{"compound": "Mg2AsCl", "space_group": "R3m", "method": "PET-MAD-S 1.6 (machine-learned potential)", "average volume per atom [Å3/atom]": 26.4}
{"compound": "PbSi₃C₄", "space_group": "P3m1, #156", "method": "PET-OMat-S (machine-learned potential)", "average volume per atom [Å3/atom]": 12.3}